Computed values

r2SCAN+rVV10 gives the (0001) surface of 1T-VS2 [P-3m1] a surface energy per unit area of 0.20 J m⁻². r2SCAN+rVV10 gives Ge2 O7 W1 [P21] a volumetric mass density of 7.21 g/cm^3, an E_hull (compound itself excluded from the hull) of 35 meV/atom and an atomisation energy per atom of 5.69 eV/atom. r2SCAN meta-GGA gives Co1 Fe3 Si4 Y2 [P-4m2] a modulus of rigidity (G) of 82 GPa and an E-modulus of 201 GPa. r2SCAN+rVV10 gives Ca38Mn7Bi15N15 [P4/mmm] a compression modulus of 63 GPa. r2SCAN meta-GGA predicts that Mn2 Pd2 Ti1 [Immm] has a spin-spiral energy gain over the lowest collinear state of 0.0 meV per magnetic atom, a spin-spiral rotation angle per unit length of 0 ° per nm, a deviation from collinearity of the nearest mutually rotated spins in the spin spiral of 0.00 degrees and a proportion of the spin-twist energy penalty cancelled by competing interactions of 0.00 %. r2SCAN meta-GGA gives Li5NbO4 [P21/m] (no spin) a formation energy per atom of -2.16 eV/atom. r2SCAN+rVV10 gives Ba1 S2 Se1 Zr1 [Pnma] a theoretical E_g of 1.09 eV. r2SCAN meta-GGA predicts that Fe1 In2 Si1 [P4/nmm] has a formation energy per atom of -0.10 eV/atom. r2SCAN meta-GGA gives MnGeSi2N5 [P21/c] a largest atomic magnetic moment of 3.07 Bohr magnetons, a magnetization of 0.00 T and a lowest energy among non-FM spin configurations, referenced to FM of -254.3 meV per magnetic atom. r2SCAN meta-GGA predicts that the (221) surface of YCo4Si2 [P42/mnm] has a surface energy per unit area of 1.84 J m⁻². r2SCAN+U gives Fe1 Mn1 O8 V2 [P1] a mean atomic volume of 10.0 Å³ per atom. r2SCAN+rVV10 gives MgAuInSe2 [P3m1] a volumetric mass density of 6.18 g/cm^3, an E_hull (compound itself excluded from the hull) of 219 meV/atom and an atomisation energy per atom of 3.38 eV/atom.